Calculated properties

Q: What does ωB97X-D3(BJ) give for gaseous WHF5⁻ (doublet, anion of: pentafluorohydridotungsten)?
A: The minimum F atomic spin population (Hirshfeld) is 0.00 and the maximum Hirshfeld spin population on a single F atom is 0.07.